BaNiPuS3 (space group Cmcm) by r2SCAN → theoretical band gap 0.00 eV
Li2CaLaF8 (space group I-4, No. 82) by HSE06 → theoretical band gap 0.00 eV